Simulation summary

## MgAgBr3 [R-3]
PET-MAD-S 1.6 (machine-learned potential) results
volume per atom: 28 Å^3/atom

## Hg2Be3S5 [R3m]
HSEsol results
volume per atom: 18 Å^3/atom

## Ge3Sn [R-3m]
PET-OMat-S (machine-learned potential) results
volume per atom: 27 Å^3/atom

## Sr2Ca2Pb2P2BiSb [Cm]
r2SCAN results
volume per atom: 33 Å^3/atom